At the revPBE level, AgSrOF (space group P4/nmm) (at 4 GPa) shows a calculated smallest direct gap of 0.507 eV.

At the DFT (PBE) level, Rh$_{5}$Mo (space group Cm) shows a calculated band gap of 0.00 eV.